DFT-PBEsol run on YCuOS (space group Pmm2, No. 25) finished: lattice constant a = 3.818 Å, lattice constant b = 4.229 Å, lattice constant c = 4.114 Å, density = 5.013 g/cm³, mean distance to the nearest neighbour = 2.155 Å, shortest distance from Cu to its first shell of neighbours = 2.074 Å
DFT-PBEsol run on titanium(IV) oxide (space group P3₂21, No. 154), (0001) plane strained biaxially by +1.5% finished: lattice constant a = 5.798 Å, lattice constant c = 6.148 Å, density = 2.223 g/cm³, mean distance to the nearest neighbour = 1.812 Å, shortest distance from Ti to its first shell of neighbours = 1.812 Å, longest distance from Ti to its first shell of neighbours = 1.812 Å; vs expt.: unstrained TiO2 (rutile, P42/mnm): density = 4.25 g/cm³ (from X-ray cell)
DFT-PBEsol run on Si5C2Ge3 (space group I-4m2), +1% biaxial strain in the (001) plane finished: volume = 16.3 Å³/atom
SevenNet-0 (machine-learned potential) run on Hg₂AsBr (space group P3m1, No. 156) finished: volume = 28.7 Å³/atom
r2SCAN+rVV10 run on WPtTe₄ (space group P2/m, No. 10) finished: density = 9.370 g/cm³, mean distance to the nearest neighbour = 2.703 Å, lattice constant a = 5.921 Å, lattice constant b = 3.769 Å, lattice constant c = 7.069 Å, β of the conventional cell = 92.54 °
BLYP run on alpha-Si3N4 (space group P31c), +4.5% shear strain between [1-100] and [0001] finished: hole mass (harmonic mean over directions) = 1.432 m_e
PET-OMat-S (machine-learned potential) run on ordered In₀.₅Al₀.₅Sb (space group P4̄m2, No. 115) finished: bulk modulus = 43 GPa
rev-vdW-DF2 run on WTiS₃Se (space group P3m1, No. 156), lattice fixed to that of WSnS₃Se finished: density of states within about 0.2 eV of the Fermi level = 0.379 states/eV per atom
PBE+D3(BJ) run on MgSnN2 (space group R3m) finished: bulk modulus = 114 GPa
SCAN run on ordered KCl₀.₅Br₀.₅ (space group P4/mmm, No. 123), pressure: 1.5 GPa finished: hole mass (harmonic mean over directions) = 1.313 m_e
rSCAN run on SnGe2 (space group P3m1) (remark: doubtful: it includes the strain energy of another functional's geometry) finished: energy of formation = 0.05 eV/atom
PET-OMat-S (machine-learned potential) run on ordered RuGe₀.₅Si₀.₅ (space group P2₁, No. 4) finished: bulk modulus = 179 GPa
DFT-PBE run on HfMoTe₄, two-dimensional structure finished: work function = 5.09 eV
MACE-MPA-0 (machine-learned potential) run on Cu2InAlS4 (space group P-3m1) (remark: without LO-TO splitting) finished: top optical phonon = 462 cm-1
rVV10 run on GeSb₂Se₂Te₂, two-dimensional structure, +1.5% uniaxial strain along the shortest lattice vector finished: calculated smallest direct gap = 0.427 eV
DFT-PBE run on Y₂FeC₄ (space group Ibam, No. 72) finished: lattice constant a = 7.463 Å, lattice constant b = 9.664 Å, lattice constant c = 5.032 Å